Calculated properties

When the elementary step BH3* → BH2* + H* on B-covered Ru(10-15) with 11.8 preadsorbed B atoms per nm² (simulation cell of 1.35 nm² in the surface plane) is calculated with harmonic transition-state theory on optB88-vdW//rev-vdW-DF2 (remark: the same calculation in rev-vdW-DF2 missed its lab check on clean surfaces' barriers), the log10(k1/s⁻¹), forward step, T = 200 °C is 11.9, the log10(k1/s⁻¹), forward step, T = 300 °C is 12.2, the log10(k1/s⁻¹), forward step, T = 400 °C is 12.4, the common logarithm of the rate constant of the back reaction in s⁻¹ per site, at 300 °C and unit coverages is 9.9 and the common logarithm of the reaction probability per molecule striking the surface from the gas at 300 °C is 0.0.

When the reaction Zr(MeCp)* → Zr(cyclo[C(CH3)CHCCHCH])* + H* on Al-terminated D023-ZrAl3(110) is calculated with harmonic transition-state theory on rev-vdW-DF2 (remark: this method missed its lab check on barriers), the log10(k1/s⁻¹), forward step, T = 200 °C is -4.7, the log10(k1/s⁻¹), forward step, T = 300 °C is -1.7, the log10(k1/s⁻¹), forward step, T = 400 °C is 0.4 and the common logarithm of the rate constant of the back reaction in s⁻¹ per site, at 300 °C and unit coverages is 2.9.

We ran harmonic transition-state theory on rev-vdW-DF2 on C2H5 loss from Zn(C2H5)2* to give Zn(C2H5)* and C2H5* on Rh(111) with a pre-existing adlayer of 5.0 C2H5 per nm² (simulation cell of 1.01 nm² in the surface plane) (remark: this method missed its lab check on clean surfaces' barriers; an adsorbed state may be short-lived; only a state on top of the layer, and a chemisorbed one may have been missed; the saddle has no imaginary mode on a rigid slab; getting through the layer probably has a higher barrier; the saddle is mainly another motion than the bond's breaking; may be too fast, as any rise to the separated fragments isn't counted) and found that its log10(k1/s⁻¹), forward step, T = 200 °C is 9.8, its log10(k1/s⁻¹), forward step, T = 300 °C is 10.0 and its log10(k1/s⁻¹), forward step, T = 400 °C is 10.2.

We ran harmonic transition-state theory on optB88-vdW//rev-vdW-DF2 on the reaction Ni(CH2CHCH2)(Cp)* → Ni(CH2CHCH2)* + (Cp)* on Al-terminated NiAl(100) (remark: the same calculation in rev-vdW-DF2 missed its lab check on barriers) and found that its log10(k1/s⁻¹), forward step, T = 200 °C is 10.5, its log10(k1/s⁻¹), forward step, T = 300 °C is 10.9, its log10(k1/s⁻¹), forward step, T = 400 °C is 11.2, its common logarithm of the rate constant of the back reaction in s⁻¹ per site, at 300 °C and unit coverages is 1.0 and its common logarithm of the reaction probability per molecule striking the surface from the gas at 300 °C is 0.0.

When Si2Cl6* → SiCl2SiCl3* + Cl* on the Si/Ti-terminated C54-TiSi2(131) surface (lattice parameters a < b < c) is calculated with harmonic transition-state theory on rev-vdW-DF2 (remark: this method missed its lab check on barriers; the saddle is mainly another motion than the bond's breaking), the log10(k1/s⁻¹), forward step, T = 200 °C is 11.2, the log10(k1/s⁻¹), forward step, T = 300 °C is 11.4, the log10(k1/s⁻¹), forward step, T = 400 °C is 11.6, the common logarithm of the rate constant of the back reaction in s⁻¹ per site, at 300 °C and unit coverages is -12.2 and the common logarithm of the reaction probability per molecule striking the surface from the gas at 300 °C is 0.0.

When the reaction CH3CH* + O* → CH3C* + OH* on Ir(100) is calculated with harmonic transition-state theory on optB88-vdW//rev-vdW-DF2 (remark: the same calculation in rev-vdW-DF2 missed its lab check on barriers; a lower minimum lies just before the saddle), the base-10 logarithm of the per-site forward rate constant in s⁻¹ at 200 °C and unit coverages is 9.4, the base-10 logarithm of the per-site forward rate constant in s⁻¹ at 300 °C and unit coverages is 10.0 and the base-10 logarithm of the per-site forward rate constant in s⁻¹ at 400 °C and unit coverages is 10.4.

When the reaction MoH2Cp2* → MoH2(cyclo[CCHCHCHCH])(Cp)* + H* on Mo(110) precovered with 11.4 O per nm² (simulation cell of 1.75 nm² in the surface plane) is calculated with harmonic transition-state theory on optB88-vdW//rev-vdW-DF2 (remark: the same calculation in rev-vdW-DF2 missed its lab check on clean surfaces' barriers; an adsorbate's ring lies on the surface, and has nearly left its metal; the layer has a lower arrangement that the search missed; the barrier may be far too high, as the path may not begin at the reactant's lowest pose; may be too fast, as any rise to the separated fragments isn't counted), the log10(k1/s⁻¹), forward step, T = 200 °C is 3.4, the log10(k1/s⁻¹), forward step, T = 300 °C is 5.1 and the log10(k1/s⁻¹), forward step, T = 400 °C is 6.3.

When the reaction SiH3CH3* → SiH2CH3* + H* on Si-terminated IrSi(011) (axes b < a < c) precovered with 8.9 CH3 per nm² (simulation cell of 1.57 nm² in the surface plane) is calculated with harmonic transition-state theory on r2SCAN+rVV10//rev-vdW-DF2 (remark: the same calculation in rev-vdW-DF2 missed its lab check on clean surfaces' barriers; the layer rearranges into a lower form than its reference; the layer has a lower arrangement that the search missed; counts from the reactant's rearranged layer; the top may be too high, as its layer is in a higher form than the reactant's), the log10(k1/s⁻¹), forward step, T = 200 °C is -9.8, the log10(k1/s⁻¹), forward step, T = 300 °C is -6.2 and the log10(k1/s⁻¹), forward step, T = 400 °C is -3.6.

When the reaction SiBrI2* → SiBrI* + I* on Si-terminated ZrSi2(021) (axes c < a < b) is calculated with harmonic transition-state theory on optB88-vdW//rev-vdW-DF2 (remark: the same calculation in rev-vdW-DF2 missed its lab check on barriers; no saddle, as the path falls straight to the products), the log10(k1/s⁻¹), forward step, T = 200 °C is 12.5, the log10(k1/s⁻¹), forward step, T = 300 °C is 12.5, the log10(k1/s⁻¹), forward step, T = 400 °C is 12.5 and the common logarithm of the rate constant of the back reaction in s⁻¹ per site, at 300 °C and unit coverages is 4.8.

We ran harmonic transition-state theory on RPBE//rev-vdW-DF2 on the reaction Pt(MeCp)(CH3)3* + O* → Pt(CH3)3* + cyclo[C(CH3)(O)CHCHCHCH]* on Pt(111) (remark: only an estimate, as no saddle converged) and found that its base-10 logarithm of the per-site forward rate constant in s⁻¹ at 200 °C and unit coverages is 4.3, its base-10 logarithm of the per-site forward rate constant in s⁻¹ at 300 °C and unit coverages is 5.7, its base-10 logarithm of the per-site forward rate constant in s⁻¹ at 400 °C and unit coverages is 6.8 and its common logarithm of the rate constant of the back reaction in s⁻¹ per site, at 300 °C and unit coverages is -8.0.

When the reaction Ru(acac)2(CO)2* → Ru(CH3C(O)CC(CH3)O)(acac)(CO)2* + H* on Al-terminated RuAl(100) precovered with 22.3 Ru per nm² (1.61 nm² cell, acac: acetylacetonate) is calculated with harmonic transition-state theory on optB88-vdW//rev-vdW-DF2 (remark: the same calculation in rev-vdW-DF2 missed its lab check on clean surfaces' barriers; the program warned about an electronic state; the search may have missed a lower arrangement of the layer; may be too fast, as any rise to the separated fragments isn't counted), the log10(k1/s⁻¹), forward step, T = 200 °C is 5.9, the log10(k1/s⁻¹), forward step, T = 300 °C is 7.2, the log10(k1/s⁻¹), forward step, T = 400 °C is 8.2 and the common logarithm of the reaction probability per molecule striking the surface from the gas at 300 °C is 0.0.

We ran harmonic transition-state theory on RPBE//rev-vdW-DF2 on the reaction Al(C2H5)(hfac)* → Al(hfac)* + C2H5* on Al/Cu-terminated θ-CuAl2(101) (hfac: hexafluoroacetylacetonate) and found that its log10(k1/s⁻¹), forward step, T = 200 °C is 4.0, its log10(k1/s⁻¹), forward step, T = 300 °C is 5.5, its log10(k1/s⁻¹), forward step, T = 400 °C is 6.6 and its common logarithm of the rate constant of the back reaction in s⁻¹ per site, at 300 °C and unit coverages is 9.0.

When the reaction Si2H6* → 2 SiH3* on Ni-terminated δ-Ni2Si(100) (axes b < a < c) precovered with 5.7 CO per nm² (1.05 nm² cell) is calculated with harmonic transition-state theory on optB88-vdW//rev-vdW-DF2 (remark: the same calculation in rev-vdW-DF2 missed its lab check on clean surfaces' barriers; an adsorbate has partly split; it may split as it lands; the layer rearranges into a higher form than its reference, and a lower one may exist), the log10(k1/s⁻¹), forward step, T = 200 °C is 9.2, the log10(k1/s⁻¹), forward step, T = 300 °C is 9.9 and the log10(k1/s⁻¹), forward step, T = 400 °C is 10.3.

We ran harmonic transition-state theory on RPBE//rev-vdW-DF2 on the reaction PH3* → PH2* + H* on Cu(111) and found that its log10(k1/s⁻¹), forward step, T = 200 °C is 5.4, its log10(k1/s⁻¹), forward step, T = 300 °C is 6.6, its log10(k1/s⁻¹), forward step, T = 400 °C is 7.5, its common logarithm of the rate constant of the back reaction in s⁻¹ per site, at 300 °C and unit coverages is 6.9 and its common logarithm of the reaction probability per molecule striking the surface from the gas at 300 °C is -6.7.

When the surface reaction Hf(NH2)Br2_ads → Hf(NH2)Br_ads + Br_ads on HfN(100), Hf/N termination is calculated with harmonic transition-state theory on r2SCAN+rVV10//rev-vdW-DF2 (remark: the same calculation in rev-vdW-DF2 missed its lab check on barriers), the log10(k1/s⁻¹), forward step, T = 200 °C is 9.9, the log10(k1/s⁻¹), forward step, T = 300 °C is 10.3, the log10(k1/s⁻¹), forward step, T = 400 °C is 10.6 and the common logarithm of the rate constant of the back reaction in s⁻¹ per site, at 300 °C and unit coverages is 9.2.

We ran harmonic transition-state theory on rev-vdW-DF2 on the reaction Si3H8* + F* → SiH3SiH2SiH2* + HF* on Ru/Si-terminated CsCl-type RuSi(110) precovered with 12.3 F per nm² (0.97 nm² cell) (remark: this method missed its lab check on clean surfaces' barriers; the surface itself rearranges; the layer rearranges into a lower form than its reference; an adsorbed state may be short-lived; it may split as it lands; the layer has a lower arrangement that the search missed; the barrier may be too high, as the path starts above the reactants' lowest state; may include a further rebuilding of the surface) and found that its base-10 logarithm of the per-site forward rate constant in s⁻¹ at 200 °C and unit coverages is -5.7, its base-10 logarithm of the per-site forward rate constant in s⁻¹ at 300 °C and unit coverages is -2.7 and its base-10 logarithm of the per-site forward rate constant in s⁻¹ at 400 °C and unit coverages is -0.6.